Calculated properties

crystal	space group	system	functional	remark	result
Mn2GeI6	P-31m	sheet, 2 layers thick	HSE06	not the ground state	net moment 1.11 μB/atom
Sb6STe8	Cm	sheet, 2 layers	rVV10	-	cleavage energy 0.43 J/m2